Computed values

We ran PET-MAD-S 1.6+D3(BJ) (machine-learned potential) on the In2SrP2 (11-20) surface in No. 194 (4.1 Å thick film) and found that its surface formation energy is 0.77 J m-2.
We ran r²SCAN+rVV10 on the (11-20) surface of InAlPAs in R3m (4.1 Å film) (remark: doubtful: it includes the strain energy of another functional's geometry) and found that its surface formation energy is 0.67 J m-2.
When the WHfO4 (100) surface in No. 4 (9.8 Å thick film) is calculated with DFT (PBE) (remark: doubtful: it includes the strain energy of another functional's geometry), the surface formation energy is 1.07 J m-2.
When the InAg3 (11-20) surface in No. 187 (9.2 Å thick film) is calculated with PET-MAD-S 1.6 (machine-learned potential), the surface formation energy is 0.70 J m-2.
We ran MACE-MPA-0 (machine-learned potential) on the NiW (110) surface in No. 123 (11.3 Å thick film) and found that its surface formation energy is 2.98 J m-2.
We ran DFT (PBEsol) on the TiWO4 (100) surface in No. 119 (7.7 Å thick film) (remark: doubtful: it includes the strain energy of another functional's geometry) and found that its surface formation energy is 1.01 J m-2.
We ran PET-OMat-S (machine-learned potential) on the AlGa3As4 (11-20) surface in No. 156 (10.0 Å thick film) and found that its surface formation energy is 0.52 J m-2.
When the (100) surface of Li3GaAl2O6 in C2/m (4.3 Å film) is calculated with DFT (PBEsol), the surface formation energy is 2.02 J m-2.
We ran PET-OMat-S (machine-learned potential) on the Zn2CdMgS4 (11-20) surface in No. 156 (3.9 Å thick film) and found that its surface formation energy is 0.31 J m-2.
When the VTaC2 (110) surface in No. 123 (6.5 Å thick film) is calculated with PET-OMAD-S (machine-learned potential), the surface formation energy is 1.48 J m-2.
When the Bi2SnPb (11-20) surface in No. 156 (5.1 Å thick film) is calculated with DFT (PBE), the surface formation energy is 0.28 J m-2.
When the orthorhombic MgSiN2 (100) surface in No. 33 (13.2 Å thick film) is calculated with TPSS (remark: doubtful: it includes the strain energy of another functional's geometry), the surface formation energy is 1.95 J m-2.
When the Al2Sc3N5 (100) surface in No. 12 (4.4 Å thick film) is calculated with DFT (PBE) (remark: doubtful: it includes the strain energy of another functional's geometry), the surface formation energy is 3.43 J m-2.
When the Ni2LaB2C (100) surface in No. 139 (7.6 Å thick film) is calculated with SevenNet-0 (machine-learned potential), the surface formation energy is 1.23 J m-2.
We ran DFT (PBE) on the (11-20) surface of SrPbF4 in R-3m (4.2 Å film) and found that its surface formation energy is 0.29 J m-2.
When the NiCoVSi6 (100) surface in No. 107 (7.2 Å thick film) is calculated with DFT (LDA) (remark: doubtful: it includes the strain energy of another functional's geometry), the surface formation energy is 1.82 J m-2.
When the (100) surface of BaAgNiP2 in I-4m2 (6.2 Å film) is calculated with DFT (PBEsol), the surface formation energy is 0.64 J m-2.
When the (110) surface of rock-salt NaCl in Fm-3m (15.8 Å film) is calculated with DFT (PBE) (remark: doubtful: it includes the strain energy of another functional's geometry), the surface formation energy is 0.34 J m-2. As measured, NaCl (Fm-3m) has a surface energy of 0.3 J/m² (single crystal).
We ran MACE-MPA-0 (machine-learned potential) on the TiZrN2 (11-20) surface in No. 166 (6.3 Å thick film) and found that its surface formation energy is 2.39 J m-2.
When the orthorhombic ZnSiN2 (100) surface (5.2 Å thick film) is calculated with DFT (PBEsol), the surface formation energy is 1.85 J m-2.
When the Ag3Pd (11-20) surface in No. 187 (4.2 Å thick film) is calculated with EAM (force field), the surface formation energy is 1.25 J m-2.
We ran DFT (PBE) on the (110) surface of Nb in Im-3m (6.9 Å film) (remark: doubtful: it includes the strain energy of another functional's geometry) and found that its surface formation energy is 2.03 J m-2. Measurements on Nb (Im-3m) find a mean surface energy of 2.1 J/m² (high temperature, printed temperature unit doubtful).
When the (111) surface plane of strontiofluorite (SrF2) (6.8 Å thick film) is calculated with PET-MAD-S 1.6+D3(BJ) (machine-learned potential), the surface formation energy is 0.54 J m-2. Experiment gives the (111) surface of SrF2 (Fm-3m) a surface energy of 0.356 J/m² (single crystal, (111) face, cleavage).
When the (001) surface of CdSe in Fm-3m (17.0 Å film) is calculated with PBE+D3(BJ) (remark: doubtful: it includes the strain energy of another functional's geometry), the surface formation energy is 0.48 J m-2.